compound	symmetry	functional	result	measured
CuS3O9	Cc	r2SCAN	hydrostatic pressure coefficient of the energy gap 84.3 meV/GPa; computed band gap volume deformation potential -3.02 eV; computed derivative of the smallest direct gap with respect to ln V -2.63 eV; logarithmic derivative of the magnetic moment with respect to volume -0.07; bulk modulus under hydrostatic loading 35.8 GPa	-
β-K2SO4-type thallium selenate	-	r²SCAN shifted to the HSE06 gap	index of refraction along a at a wavelength of 589 nm 2.04; index of refraction along b at a wavelength of 589 nm 2.03; refractive index along the c axis at 589 nm 2.01	refractive index 1.9493 (at 589 nm, least principal value), refractive index 1.964 (at 589 nm, greatest principal value)
C6H6BIO2	P-1	r²SCAN+rVV10	oxygen 2p occupation number per atom 4.9; centre of gravity of the occupied O 2p states with respect to the top of the valence band -4.85 eV; iodine 5p occupation number per atom 5.0; centre of gravity of the occupied I 5p states with respect to the top of the valence band -1.41 eV	-
neptunium diarsenide	P4/nmm	r2SCAN	N(EF) 0.39 per eV per atom	-
LaCu4Si2	Cmmm	r2SCAN	volume 15.5 Å^3/atom	-
Ba2Mg5Zn5	Pmmm	r2SCAN	ε′(633 nm) -11; imaginary relative permittivity (2nk) at 633 nm 15	-
γ′-tetracobalt nitride	-	r2SCAN	absorption cross section per unit volume of a small sphere in water from 400 to 700 nm 17 μm²/μm³; absorption cross section per unit volume of a small sphere in water from 700 to 1350 nm 5.4 μm²/μm³	-
Ni2RhB	Cmcm	r2SCAN	PDOS(EF) of nickel 3d orbitals per eV per atom of Ni 0.98; PDOS(EF) of rhodium 4d orbitals per eV per atom of Rh 1.11; PDOS(EF) of boron 2p orbitals per eV per atom of B 0.12	-
Yb(OH)2Cl	P21/m	r²SCAN+rVV10	avg. Bader vol. (Yb) 12.2 Å³; avg. Bader vol. (O) 12.7 Å³; avg. Bader vol. (H) 2.1 Å³; avg. Bader vol. (Cl) 25.9 Å³	-
GdIrIn	P-62m	r2SCAN	N(EF) including spin-orbit coupling 0.66 per eV per atom	-
Ti4InSn	C2/m	r2SCAN	stiffness matrix element C44 92.2 GPa; stiffness matrix element C55 73.2 GPa; stiffness matrix element C66 90.8 GPa; stiffness matrix element C15 -31.2 GPa; stiffness matrix element C25 -8.7 GPa; stiffness matrix element C35 39.2 GPa	-
Sc4GePSe2	P2/m	r2SCAN	free-carrier plasma energy without interband screening 3.69 eV; unscreened plasma energy (minimum over polarisation directions) 3.45 eV; ħω of the lowest plasmon 17.74 eV; solar-weighted absorptance of an optically thick sample 60 %; visible light transmittance of a 10 nm film 39 %; energy width ΔE of the hyperbolic window 0.00 eV	-